[r2SCAN+rVV10] hydroxylated w-ZnO(10-10) with terminal OH, bridging OH and H2O coverages of 3.0, 3.0 and 3.0 nm⁻² respectively, band of the bend of OH bonded to Zn (mixed with the torsion of OH2 bonded to Zn; 4 modes per cell), 1.3 nm² cell (remark: not checked against measurements): IR intensity per cell with the field normal to the surface = 13 km/mol